Computed values

Task: estimate the PBEsol (partly with r2SCAN force constants) + T-matrix and Boltzmann transport result for nickel at the aluminum position in corundum (Al2O3) (charge state -1, 2 unpaired electrons, free-carrier scattering neglected, defect concentration 1 × 10²⁰ cm⁻³) (remark: the same calculation in r2SCAN missed its lab check on dopants that give free carriers; leaves out scattering by the defect's spin or reorientation).
Answer: mean phonon-defect scattering rate from the mass change alone (2 THz) 0.12 ns⁻¹, mean phonon-defect scattering rate from the mass change alone (3 THz) 0.80 ns⁻¹, mean phonon-defect scattering rate from the mass change alone (4 THz) 3.7 ns⁻¹, mean phonon-defect scattering rate from the mass change alone (6 THz) 64 ns⁻¹, mean phonon-defect scattering rate from the mass change alone (8 THz) 70 ns⁻¹ and mean phonon-defect scattering rate from the mass change alone (12 THz) 31 ns⁻¹

Task: estimate the harmonic transition-state theory on rev-vdW-DF2 result for the reaction cyclo[C(CHC)CCHCHCH]* → cyclo[C(CHC)CCCHCH]* + H* on Al-terminated RuAl(100) (remark: this method missed its lab check on barriers).
Answer: log10 of the forward rate constant in s⁻¹ (200 °C) -0.8, log10 of the forward rate constant in s⁻¹ (300 °C) 1.8, log10 of the forward rate constant in s⁻¹ (400 °C) 3.6 and log10 of the backward rate constant in s⁻¹ (300 °C, per site at unit coverages) 3.5

Task: estimate the a mean-field microkinetic model on r2SCAN+rVV10//rev-vdW-DF2 (worse than guessing on published processes) result for thermal ALD of WSi2 on the Si-terminated (112) face of WSi2 in its tetragonal structure (W(CH3)6 pulse, then SiH4 pulse, then H2 pulse) (doses: 10 Pa for 2 s then 100 Pa for 10 s then 100 Pa for 10 s, with 5 s purges) (remark: this model missed its lab check; growth from the precursor alone may be false; the model has no sink for the precursor's carbon, so any that stays limits growth; saturation is unsure, as dense layers rebuild the surface; self-limited growth, with solid SiC favoured; the precursor alone deposits more if its residues can form a compound; growth that counts as self-limited may still rise with the dose).
Answer: net Si growth per cycle (300 °C) 4.3 atoms/nm², net W growth per cycle (300 °C) 2.2 atoms/nm², net Si growth per cycle (400 °C) 11 atoms/nm² and net W growth per cycle (400 °C) 5.6 atoms/nm²

Task: estimate the r2SCAN+rVV10 result for WCl5 adsorbed on a full inhibitor layer of acetylacetone (enol) (bound by Hacac → C5H7O2* + ½ H2; 3.4 per nm²), less one molecule per cell, on bare TiN(100) (1.78 nm² cell).
Answer: shortest distance from the molecule's Cl to the surface's Ti 2.41 Å, height of the precursor's W above the undisturbed layer's top heavy atom -1.9 Å and net Bader charge of the adsorbed molecule -1.30 e

Q: What does transition-state theory on rev-vdW-DF2//r2SCAN+rVV10 give for the reaction OH* + aniline → NHPh* + H2O on amorphous SiO2 with 4.1 OH per nm² (1.45 nm² cell, gas at 10 Pa) (remark: this method missed its lab check on sticking probabilities; one patch of a glass that a learned potential made; the slab has a lower form)?
A: The log10 of the net rate per site in s⁻¹, ignoring competing reactions (150 °C) is -9.1, the log10 of the net rate per site in s⁻¹, ignoring competing reactions (250 °C) is -7.6, the log10 of the net rate per site in s⁻¹, ignoring competing reactions (350 °C) is -6.6 and the log10 of the net rate per site in s⁻¹, ignoring competing reactions (450 °C) is -5.8.

Task: estimate the scalar-relativistic r2SCAN result for a single gas-phase pair of neutral Fe and Kr atoms (lowest-energy state found, ratio of the interatomic potential to the unscreened nuclear repulsion) (remark: not checked against measurements).
Answer: screening function (1.2 Å apart) 0.00418, screening function (1.3 Å apart) 0.00297, screening function (1.4 Å apart) 0.00212, screening function (1.5 Å apart) 0.00151, screening function (1.6 Å apart) 0.00108 and screening function (1.8 Å apart) 0.000551

Q: What does HSE06 hybrid DFT give for molybdenum at the gallium position in zinc-blende GaP [F-43m, No. 216] (remark: less sure for a partly filled d or f shell)?
A: The transition level above valence band (+1/0) is 0.89 eV, the transition level below conduction band (+1/0) is 1.37 eV, the transition level above valence band (0/-1) is 1.44 eV and the transition level below conduction band (0/-1) is 0.82 eV.

Task: estimate the ωB97X-D3(BJ) result for gaseous WOCl4(NCMe)⁺ (doublet, cation of: (acetonitrile)tetrachlorooxotungsten).
Answer: Hirshfeld spin population on the O atom 0.00, lowest Hirshfeld spin population on one Cl atom 0.00, highest Hirshfeld spin population on one Cl atom 0.50 and Hirshfeld spin population on the acetonitrile ligand 0.00

Task: estimate the CCSD(T)//ωB97X-D3(BJ) result for the gas-phase dissociative ionization e⁻ + SeH(OMe) → Se(OMe)⁺ + H + 2 e⁻ (remark: not checked against measurements).
Answer: thermochemical threshold energy at 0 K 11.71 eV

Task: estimate the HSE06 on r2SCAN geometries result for an O atom (bonded to 3 In; 2.57 Å from the defect) at interstitial H (charge -1; as H on metal; nearest metals Zn at 1.6 Å, Zn at 1.7 Å, In at 3.0 Å, Zn at 3.3 Å and In at 3.4 Å) in amorphous indium-zinc oxide (2:1 In:Zn) (remark: such values missed their lab check; a learned potential made the glass; usually not the lowest form at this charge).
Answer: quadrupole coupling C_Q of ¹⁷O 4.33 MHz

Task: estimate the detailed balance with unit sticking on optB88-vdW//rev-vdW-DF2 result for adsorbed O2 on Si-terminated NiSi2(111) (remark: the same calculation in rev-vdW-DF2 missed its lab check on binding energies; some starts fell apart, so it may be short-lived).
Answer: log10 of the desorption rate constant in s⁻¹ (200 °C) -6.1, log10 of the desorption rate constant in s⁻¹ (300 °C) -2.4 and log10 of the desorption rate constant in s⁻¹ (400 °C) 0.2

Q: What does CCSD(T)//ωB97X-D3(BJ) give for gaseous MoI4 (name: molybdenum tetraiodide) (remark: not checked against measurements)?
A: The vertical ionization energy is 7.70 eV, the adiabatic ionization energy is 7.84 eV and the adiabatic electron affinity is 3.01 eV.

Q: What does ωB97X-D3(BJ) give for gaseous AsH2(NH2)⁺ (doublet, cation of: aminoarsine)?
A: The As-H distance (center to ligand) is 1.503 Å, the As-N distance is 1.773 Å, the H-As-H angle is 108 degrees and the H-As-N angle is 103 degrees.

Task: estimate the r2SCAN+rVV10 result for the ligand transfer F* + AlCl3 → Cl* + AlFCl2, which hands Cl to a top Ga atom (originally bonded to 3 F and 2 O) on fluorinated β-phase Ga2O3(010) with 11.6 F per square nanometre (surface unit cell of 1.37 nm²) (remark: the surface is metastable, as it has a lower form).
Answer: zero-point correction to the activation barrier (from the adsorbed state) 0.00 eV, zero-point correction to the transition-state energy (relative to the separated reactants) 0.05 eV, zero-point correction to the adsorption energy before reaction 0.04 eV and zero-point correction to the reaction energy (from the separated reactants to the separated products) 0.01 eV

Task: estimate the LAK on r2SCAN geometries result for an O atom (neighbours Ga at 1.85 Å (which has 4 O), Ga at 1.85 Å (3 O), Zn at 1.98 Å (4 O); 2.8 Å from the defect) at an O vacancy holding one H (charge 0; as H on metal; the missing O was bonded to 2 Ga and 1 Zn; nearest metals Ga at 1.7 Å, Zn at 2.0 Å, Ga at 2.8 Å, Ga at 3.3 Å and Ga at 3.3 Å) in In-Ga-Zn oxide (amorphous, 1:3:2 metal atomic ratio) (remark: a learned potential made the glass; it may ionize in a larger cell; this form is never the stable one in HSE06).
Answer: net s spin on the atom (in its PAW sphere) 0.009 electrons and net p spin on the atom (in its PAW sphere) 0.063 electrons

Q: What does one-shot HSE06 on r2SCAN+rVV10 orbitals and geometries give for a vacuum-separated ZrO2 (110) slab containing 8 cation layers and constructed from the monoclinic structure (space group P21/c) (2 O per face in a 39 Å² surface unit cell, each replaced with 2 F) (remark: not checked against measurements)?
A: The surface energy (mean of both faces, relative to the crystal and free HF and H2O at 0 K) is -0.41 J/m2, the energy relative to the bulk monoclinic (P21/c) phase and free HF and H2O at 0 K is -122.5 meV per cation, the energy change from the bare film (per O replaced by 2 F, taking up HF and giving off H2O, negative if favorable) is -2.141 eV and the change in ionisation energy from the bare film (from the bulk band edge, mean of both faces) is 3.58 eV.

Task: estimate the r2SCAN+rVV10 result for perovskite SrTiO3 with 7 Sr replaced by Ca in a supercell of 8 formula units (one quasi-random cell, stress-free, space group Pm) (remark: not checked against measurements).
Answer: largest displacement of O from its ideal site 0.45 Å

Q: What does r2SCAN-D4//ωB97X-D3(BJ) give for the gas-phase dissociation SeEtCl → SeEt + Cl (remark: not checked against measurements)?
A: The bond dissociation energy at 0 K is 2.70 eV.

Q: What does DFT-LDA give for wurtzite AlN with La on 8.33% of the cation sites ((0001) film at +2% biaxial strain, one quasi-random Al44La4N48 cell) (remark: the same calculation in r2SCAN+rVV10 missed its lab check)?
A: The electromechanical coupling kt² is 13.0 %.

Task: estimate the optB88-vdW//rev-vdW-DF2 result for the reaction SiCl* + H* → HCl* + Si* on Si-terminated ZrSi2(021) (axes c < a < b) (remark: not checked against measurements).
Answer: reaction energy (each species adsorbed separately) 1.55 eV

Task: estimate the r2SCAN+rVV10 + SOC result for substitutional I on the S site in freestanding 1T-SnS2 monolayer (remark: such values missed their lab check).
Answer: transition level above valence band (+1/0) 1.52 eV, transition level below conduction band (+1/0) 0.43 eV and transition level relative to the vacuum level (+1/0) -5.59 eV

Task: estimate the r2SCAN meta-GGA result for an O atom (bonded to 2 In and 1 Ga; to 3 In and 1 Ga without the defect; 2.69 Å from the defect) at an O vacancy (charge +2; the missing O was bonded to 2 In and 2 Ga; nearest metals In at 2.2 Å, In at 2.5 Å, Ga at 2.5 Å, Ga at 2.6 Å and In at 3.0 Å) in In-Ga-Zn oxide (amorphous, 2:1:1 metal atomic ratio) (remark: not checked against measurements; a learned potential made the glass; includes a lasting rearrangement of the glass; without the cell's charged background, about 0.2 eV higher per unit of positive charge; with the core hole its sign may differ).
Answer: initial-state O 1s binding-energy shift (relative to its element's mean in the defect-free film) 0.15 eV and initial-state O 1s binding-energy shift (relative to the same atom without the defect) 0.10 eV

Q: What does HSE06 on r2SCAN geometries give for an O atom (bonded to 2 In and 1 Zn at 1.94 to 2.10 Å) in In-Ga-Zn oxide (amorphous, 3:2:1 metal atomic ratio) (quenched, defect-free, sample ID 2) (remark: such values missed their lab check; a learned potential made the glass)?
A: The quadrupole coupling C_Q of ¹⁷O is 5.57 MHz.

Task: estimate the r2SCAN+rVV10 result for the reaction Ge-H* + Hf(NMe2)4 → Ge-Hf(NMe2)3* + HNMe2 (ligand exchange on a hydrogen-ended surface) on Ge(111), with one H on each top Ge atom (1.25 nm² cell) (remark: not checked against measurements).
Answer: adsorption energy before reaction (negative if bound) -0.61 eV, reaction energy (from the separated reactants to the separated products) -0.42 eV, reaction energy (from the separated reactants to the adsorbed products, before desorption) -0.85 eV and desorption energy of the gaseous product 0.43 eV

Q: What does ωB97M-V/SMD//B3LYP-D4 with no outer waters give for the aqueous complexation of [Zr(OH)2(H2O)6]²⁺ by C5H8O2 yielding [Zr(C5H7O2)(OH)(H2O)4]²⁺ + 3 H2O (ligand, in any protonation state: acetylacetonate) (remark: not checked against measurements, and ωB97M-V/SMD's mean absolute error on binding constants is 8.1 log units)?
A: The log10 of the equilibrium constant at 25 °C is 8.5 and the standard Gibbs energy of reaction at 25 °C is -48.3 kJ/mol.

Q: What does r2SCAN meta-GGA give for beryllium at the aluminum position in CuAu-I AlAs2Ga (alloy with an ordered atomic arrangement)?
A: The Bader charge of the Be atom (defect charge -1) is 1.58 e.

Task: estimate the r2SCAN with HSE06 band edges result for Cl on P's site in zinc-blende AlP [F-43m] (with the pure elements as reservoirs) (remark: not checked against measurements).
Answer: formation energy with Fermi level in mid gap 0.62 eV and most stable charge with Fermi level in mid gap 2 e

Task: estimate the TASK result for oxygen vacancy near the a-HfO2/a-In3GaZn2O8 interface (site with 2 Hf and 1 Zn neighbors in amorphous HfO2, 2.0 Å away from interface 1) (remark: one site in one model; one charge is only metastable; the carrier is trapped on other atoms nearby; not converged with the cell's size; a lower structure may be missing; the same calculation in HSE06 missed its lab check).
Answer: transition level above valence band of amorphous In3GaZn2O8 (+2/+1) 2.45 eV

Task: estimate the r2SCAN meta-GGA result for interstitial H next to interstitial H in h-BN [P63/mmc] (at the measured lattice, charge 0).
Answer: Bader charge of B (mean over 6 atoms 2.4 Å from the defect's centre) 2.22 e, Bader charge of N (mean over 2 atoms 2.4 Å from the defect's centre) -2.21 e, Bader charge of N (mean over 4 atoms 2.5 Å from the defect's centre) -2.21 e and Bader charge of B (mean over 2 atoms 3.4 Å from the defect's centre) 2.22 e

Task: estimate the r2SCAN+rVV10//rev-vdW-DF2 result for C adlayer on the Al-terminated Al3Ti(110) surface (1.4 nm² surface supercell) (remark: not checked against measurements; the surface itself rearranges; lies above a mixture of thinner and denser layers in rev-vdW-DF2; may be far too high, as forms that rebuild the surface were set aside).
Answer: mean formation energy per adsorbate (8.6 per nm², against CH4(g) and H2(g)) 1.97 eV

Task: estimate the rev-vdW-DF2 result for Rh–(cyclic CCHCHCHCH) fragment on the Rh(211) surface (remark: this method missed its lab check).
Answer: formation energy (against Rh(s), CH4(g) and H2(g)) 4.49 eV

Q: What does r2SCAN-D4//ωB97X-D3(BJ) give for dissociative ionization of gaseous ZrCl3 into ZrCl2 + Cl⁺ + 2 e⁻ by electron impact (remark: not checked against measurements)?
A: The thermochemical threshold energy at 0 K is 18.32 eV.